DFT results

Q: What does r2SCAN give for Sr2CuCrO3S (P4/nmm)?
A: The vibrational free energy (50 K) is 48 meV/atom, the vibrational free energy (100 K) is 46 meV/atom, the vibrational free energy (200 K) is 32 meV/atom, the vibrational free energy (298 K) is 9 meV/atom, the vibrational free energy (600 K) is -101 meV/atom and the vibrational free energy (1000 K) is -304 meV/atom.

Task: estimate the r2SCAN result for AuNd2P2O (C2/m, monoclinic) (remark: has imaginary modes; may be too low, without LO-TO splitting).
Answer: highest phonon frequency 461 cm-1

Q: What does r2SCAN give for Y2NCl3 (Pbcn)?
A: The rms displacement at 298 K (Y, a) is 0.082 Å, the rms displacement at 298 K (Y, b) is 0.086 Å, the rms displacement at 298 K (Y, c) is 0.085 Å, the rms displacement at 298 K (N, a) is 0.084 Å, the rms displacement at 298 K (N, b) is 0.090 Å and the rms displacement at 298 K (N, c) is 0.080 Å.

Task: estimate the r2SCAN result for Ca2PdF6 (Cmce) (at 300 K).
Answer: lattice thermal conductivity within one 100 nm grain (a) 2.4 W/(m K), lattice thermal conductivity within one 100 nm grain (b) 3.4 W/(m K) and lattice thermal conductivity within one 100 nm grain (c) 3.3 W/(m K)

Q: What does HSE06+SOC give for holes in AgBSe2 (C2/c)?
A: The Seebeck coefficient at 300 K (doping 1e+18 per cm³) is 520 μV/K, the Seebeck coefficient at 300 K (doping 1e+19 per cm³) is 325 μV/K, the Seebeck coefficient at 300 K (doping 1e+20 per cm³) is 150 μV/K and the Seebeck coefficient at 300 K (doping 1e+21 per cm³) is 34 μV/K.

Q: What does r2SCAN give for Pd4SrB (Pnma, orthorhombic)?
A: The resistivity rise at 300 K is 0.38 % per K, the resistivity at 77 K is 3.3 μΩ cm, the resistivity of 8nm wire along best of three axes at 300 K is 29 μΩ cm, the current weighted mean free path at 300 K is 13 nm, the Drude lifetime at 300 K is 23 fs and the electronic thermal conductivity by Wiedemann Franz at 300 K is 38 W/(m K).

Q: What does r²SCAN+SOC give for SnSr3Se4 (P4/mmm, tetragonal) (remark: The undoped crystal's own electrons and holes change the coefficient by 10 μV/K or more up to 10¹⁸ per cm³ at 900 K, and the second set's often at heavier doping and lower temperature too. Those values hang on the gap, and on giving electrons and holes the same relaxation time. r2SCAN usually makes a gap too narrow. HSE06 gives these bands a gap of 0.96 eV)?
A: The undoped Seebeck coefficient (600 K) is 37 μV/K and the undoped Seebeck coefficient (900 K) is 17 μV/K.

Task: estimate the r2SCAN result for copper(II) nitrate (Pmn21, orthorhombic) (remark: without LO-TO splitting).
Answer: top optical phonon 1528 cm-1

Q: What does r²SCAN+U give for Ni3Zn2O8 (C2/m, monoclinic)?
A: The calculated band gap is 1.06 eV.

Task: estimate the r2SCAN result for Zr5Sc2O13 (R3, rhombohedral) (temp. 300 K).
Answer: frequency below which heat is carried (50%) 40 cm-1 and frequency below which heat is carried (90%) 261 cm-1

Task: estimate the r2SCAN result for Ag2SrSiSeS3 (P1, triclinic) (remark: signs depend on the cell's orientation).
Answer: Pockels coefficient (r22) 2.23 pm/V, Pockels coefficient (r11) 1.94 pm/V, Pockels coefficient (r53) -1.88 pm/V, Pockels coefficient (r32) -1.82 pm/V, Pockels coefficient (r43) -1.60 pm/V and Pockels coefficient (r21) -1.27 pm/V

Q: What does r²SCAN+SOC give for SnHgCuAgTe4 (I-4, tetragonal) (remark: The undoped crystal's own electrons and holes change the coefficient by 10 μV/K or more up to 10²⁰ per cm³ at 300 K, up to 10²⁰ at 600 K and up to 10²⁰ at 900 K, and the second set's often at heavier doping and lower temperature too. Those values, of which some even have their sign reversed, hang on the overlap, and on giving electrons and holes the same relaxation time. r2SCAN can close a real gap. HSE06 gives these bands a gap of 0.11 eV)?
A: The undoped Seebeck coefficient with scattering by density of states (300 K) is -56 μV/K, the undoped Seebeck coefficient with scattering by density of states (600 K) is -65 μV/K and the undoped Seebeck coefficient with scattering by density of states (900 K) is -61 μV/K.